Q: What does r²SCAN give for Ti substituting for Al at the Σ5 (210)[001] symmetric tilt grain boundary in CsCl-type RuAl (substituting for Al 3.5 Å from the boundary plane, one solute atom per 1.19 nm²) (remark: not checked against measurements)?
A: The solute binding energy relative to a substitutional site in bulk RuAl, negative if bound is 0.08 eV.